{"formula": "In₂P₄SiZn", "sg": "No. 121", "case": "(102) facet, slab: large", "xc": "the study of adsorption in HSE06 (starting from r2SCAN+rVV10's structures)", "E_ads(H) from HSE06 [eV]": -0.17}
{"formula": "Ge₈Hf₇", "sg": "No. 4", "case": "(001) facet", "xc": "the study of adsorption in HSE06 (starting from r2SCAN's structures)", "E_ads(H) from HSE06 [eV]": -0.58, "E_ads(N) from HSE06 [eV]": -1.07, "ΔΔE_ads(H − N) from HSE06 hybrid DFT [eV]": 0.50}
{"formula": "Au₃YZn₂", "sg": "No. 194", "case": "(0001) facet", "xc": "the study of adsorption in HSE06 (starting from r2SCAN's structures)", "E_ads(H) from HSE06 [eV]": 0.27, "energy of adsorption of CO from the Heyd–Scuseria–Ernzerhof (HSE06) functional [eV]": -0.41, "HSE06 adsorption energy difference E_ads(H) − E_ads(CO) [eV]": 0.67}
{"formula": "NiSn₂", "sg": "No. 225", "case": "(111) facet", "xc": "the study of adsorption in HSE06 (starting from r2SCAN's structures)", "E_ads(H) from HSE06 [eV]": -0.01, "energy of adsorption of CO from the Heyd–Scuseria–Ernzerhof (HSE06) functional [eV]": -0.71, "HSE06 adsorption energy difference E_ads(H) − E_ads(CO) [eV]": 0.70}
{"formula": "AuBr₇C₄Hf₈Se", "sg": "No. 156", "case": "(0001) facet", "xc": "the study of adsorption in HSE06 (starting from r2SCAN's structures)", "E_ads(H) from HSE06 [eV]": -1.06, "energy of adsorption of OH from the Heyd–Scuseria–Ernzerhof (HSE06) functional [eV]": -0.10, "HSE06 adsorption energy difference E_ads(H) − E_ads(OH) [eV]": -0.95}
{"formula": "Ge₂₀Si₃", "sg": "No. 223", "case": "(210) facet, slab: large", "xc": "the study of adsorption in HSE06 (starting from r2SCAN's structures)", "remark": "at this coverage", "E_ads(H) from HSE06 [eV]": -0.67}
{"formula": "HfMo₂O₂₀TiV₄", "sg": "No. 1", "case": "(1̄11) facet, slab: large", "xc": "the study of adsorption in HSE06 (starting from r2SCAN's structures)", "E_ads(H) from HSE06 [eV]": -1.93}
{"formula": "Cu₄GeS₆Si", "sg": "No. 7", "case": "(010) facet, slab: large", "xc": "the study of adsorption in HSE06 (starting from r2SCAN's structures)", "remark": "at this coverage", "E_ads(H) from HSE06 [eV]": 0.30}
{"formula": "Al6C3N2", "sg": "R-3m", "case": "(0001) surface", "xc": "the study of adsorption in HSE06 (starting from r2SCAN's structures)", "remark": "at this coverage", "E_ads(H) from HSE06 [eV]": 1.03}
{"formula": "Hf4Si3As5", "sg": "Pmm2", "case": "(001) surface", "xc": "the study of adsorption in HSE06 (starting from r2SCAN's structures)", "remark": "on one of two sides that nearly tie", "E_ads(H) from HSE06 [eV]": -0.48}
{"formula": "Cu10Ge3", "sg": "C2/m", "case": "(11-4) surface", "xc": "the study of adsorption in HSE06 (starting from r2SCAN's structures)", "E_ads(H) from HSE06 [eV]": -0.35, "E_ads(S) from HSE06 [eV]": -0.86, "ΔΔE_ads(H − S) from HSE06 hybrid DFT [eV]": 0.50}
{"formula": "BaCr₄S₇", "sg": "No. 14", "case": "(120) facet", "xc": "the study of adsorption in HSE06 (starting from r2SCAN's structures)", "E_ads(H) from HSE06 [eV]": -0.88}
{"formula": "Al₂As₄BeSi", "sg": "No. 121", "case": "(102) facet, slab: large", "xc": "the study of adsorption in HSE06 (starting from r2SCAN's structures)", "E_ads(H) from HSE06 [eV]": -0.28}
{"formula": "C₂Hf₃Pt₂", "sg": "No. 166", "case": "(0001) facet", "xc": "the study of adsorption in HSE06 (starting from r2SCAN's structures)", "E_ads(H) from HSE06 [eV]": -0.37}
{"formula": "B₆C₇Ni₈Sc₅", "sg": "No. 139", "case": "(001) facet", "xc": "the study of adsorption in HSE06 (starting from r2SCAN's structures)", "E_ads(H) from HSE06 [eV]": -0.19, "energy of adsorption of CO from the Heyd–Scuseria–Ernzerhof (HSE06) functional [eV]": -0.62, "HSE06 adsorption energy difference E_ads(H) − E_ads(CO) [eV]": 0.43}
{"formula": "monoclinic B₃Ni₄", "case": "(111̄) facet", "xc": "the study of adsorption in HSE06 (starting from r2SCAN's structures)", "E_ads(H) from HSE06 [eV]": -0.40, "energy of adsorption of CO from the Heyd–Scuseria–Ernzerhof (HSE06) functional [eV]": -1.54, "HSE06 adsorption energy difference E_ads(H) − E_ads(CO) [eV]": 1.13}